According to PET-OMAD-S (machine-learned potential), ScGaN$_{2}$ [R$\bar{3}$m] has a mean atomic volume of 10.3 Å3/atom.